Simulation summary

DFT-HSE06 predicts that a substitutional tellurium atom neighboring a substitutional carbon atom (Te_Si–C_Si) in Si-I (charge +1, spin 1/2, about C3v symmetry, nucleus: Te with 3 Si at 2.58 Å, part of the defect, 2.97 Å from the atom with the most spin) (remark: sensitive to the k-mesh; rough, as it's sensitive to the k-mesh; the isotropic part lacks core polarization; in a test radical the isotropic part was over 25% off the all-electron value) has a Fermi contact hyperfine coupling of ¹²⁵Te of -1462 MHz and an anisotropic ¹²⁵Te hyperfine constant b (A∥ = a + 2b) of -47.8 MHz.